First-principles data

PBEsol gives CaPd2Ga2 (I4/mmm) a D_calc of 6.95 g/cc and a density of states at the Fermi level of 0.46 per eV per atom.
r2SCAN gives Li2NiRuAs2 (Pmc21) a D_calc of 6.13 g/cc, an E_hull (compound itself excluded from the hull) of 30 meV per atom, a cohesive energy of 3.86 eV per atom and a density of states at the Fermi level of 0.39 per eV per atom.
r2SCAN+rVV10 gives BaCu2S2 (I4/mmm) a D_calc of 5.81 g/cc, an E_hull (compound itself excluded from the hull) of 8 meV per atom and a cohesive energy of 4.46 eV per atom.
Measurements on HgWO4 (C2/c) find a density of 9.212 g/cm³ (monoclinic). r2SCAN+D4 gives mercury tungstate (HgWO4) (C2/c, #15) a D_calc of 9.19 g/cc and an E_hull (compound itself excluded from the hull) of 6 meV per atom.